DFT results

ScAlO₃ (R3c) | mBJ | theoretical largest energy gap near the Fermi level: 5.921 eV | theoretical highest occupied to lowest unoccupied eigenvalue gap: 5.921 eV
IrSn₄ (Ccce), (110) facet, film thickness 11.3 Å | RPBE | work function Φ: 3.96 eV